Computed values

When Al3PAs2 (space group I-4m2) is calculated with r2SCAN+rVV10, the lowest optical phonon at the zone centre (negative if imaginary) is 91.90 cm⁻¹.
We ran DFT (r2SCAN) on a nanosheet of ordered MoTe1.5S0.5 (biaxial in-plane strain ε = +1.2%) and found that its lowest optical phonon at the zone centre (negative if imaginary) is 85.52 cm⁻¹.
When Cd2Ge2N3Cl3 (space group R3) is calculated with SevenNet-0 (machine-learned potential), the lowest optical phonon at the zone centre (negative if imaginary) is 46.49 cm⁻¹.
When ordered Mg0.25Zn0.75S (space group P3m1) ((0001) biaxial strain, ε_∥ = +1.5%, ε_⊥ = 0) is calculated with r2SCAN+D3(BJ), the lowest optical phonon at the zone centre (negative if imaginary) is 54.46 cm⁻¹.
We ran PET-OMAD-S (machine-learned potential) on GaVC2 (space group P3m1) and found that its lowest optical phonon at the zone centre (negative if imaginary) is 57.11 cm⁻¹.
When YMn3Ta3Ge6 (space group P6mm) is calculated with PET-OMat-S (machine-learned potential), the lowest optical phonon at the zone centre (negative if imaginary) is 77.18 cm⁻¹.
When dhcp Al (space group P63/mmc) (+2% biaxial strain in the (0001) plane) is calculated with revPBE, the lowest optical phonon at the zone centre (negative if imaginary) is 82.59 cm⁻¹.
When SbAs (space group R3m) is calculated with DFT-PBEsol, the lowest optical phonon at the zone centre (negative if imaginary) is 117.0 cm⁻¹.
We ran PBE+D3(BJ) on SnBi2Sb2Te7 (space group P-3m1) (at a pressure of 1.5 GPa) and found that its lowest optical phonon at the zone centre (negative if imaginary) is 24.78 cm⁻¹.
When Hf3ZrCP3 (space group Amm2) is calculated with PET-OMAD-S (machine-learned potential), the lowest optical phonon at the zone centre (negative if imaginary) is 82.04 cm⁻¹.
We ran PET-OMAD-S (machine-learned potential) on NbGe2 (space group I4/mmm) (started as MoSi2 type) and found that its lowest optical phonon at the zone centre (negative if imaginary) is 160.0 cm⁻¹.
When a nanosheet of MoSSe is calculated with DFT-PBE, the lowest optical phonon at the zone centre (negative if imaginary) is 128.5 cm⁻¹.
When TiNb4Ru5 (space group P4/mmm) is calculated with PET-OMat-S (machine-learned potential), the lowest optical phonon at the zone centre (negative if imaginary) is -37.46 cm⁻¹.
When Ti7V (space group P-6m2) is calculated with MEAM (force field), the lowest optical phonon at the zone centre (negative if imaginary) is 52.45 cm⁻¹.
We ran DFT (LDA) on AlBAs2 (space group R3m) (uniaxial ε_[0001] = +3%, ε_⊥ = 0) and found that its lowest optical phonon at the zone centre (negative if imaginary) is 90.90 cm⁻¹.
We ran PET-OMat-S (machine-learned potential) on grattarolaite (Fe3PO7) (space group R3m) (-0.75% biaxial strain in the (0001) plane) (remark: not the ground state) and found that its lowest optical phonon at the zone centre (negative if imaginary) is 21.64 cm⁻¹.
When Hg2PI (space group R3m) is calculated with SevenNet-l3i5 (machine-learned potential) (remark: doubtful: it relaxed to a cell whose proportions differ from the given one's by over 8%), the lowest optical phonon at the zone centre (negative if imaginary) is 28.23 cm⁻¹.
We ran MACE-MPA-0 (machine-learned potential) on ordered SrHf0.5Zr0.5O3 (space group Pmm2) and found that its lowest optical phonon at the zone centre (negative if imaginary) is 44.46 cm⁻¹.
We ran PET-OMAD-S (machine-learned potential) on ordered Ga0.25Al0.75Sb0.5As0.5 (space group R3m) and found that its lowest optical phonon at the zone centre (negative if imaginary) is 42.96 cm⁻¹.
We ran PET-OMAD-S (machine-learned potential) on Ti2MoN3 (space group P-3m1) and found that its lowest optical phonon at the zone centre (negative if imaginary) is 130.9 cm⁻¹.
We ran PBE+D3(BJ) on Ba2AgSb (space group Fm-3m) ((110) plane strained biaxially by -0.5%) and found that its lowest optical phonon at the zone centre (negative if imaginary) is 60.77 cm⁻¹.
When MoCrO5S (space group Pm) ((001) plane strained biaxially by -1.5%) is calculated with r2SCAN+rVV10, the lowest optical phonon at the zone centre (negative if imaginary) is -29.89 cm⁻¹.
We ran DFT-PBEsol on SrBiO2I (space group Cmcm) and found that its lowest optical phonon at the zone centre (negative if imaginary) is 54.80 cm⁻¹.
When CsRbMgSe2 (space group P-4m2) is calculated with PET-OMat-S+D3(BJ) (machine-learned potential), the lowest optical phonon at the zone centre (negative if imaginary) is 46.70 cm⁻¹.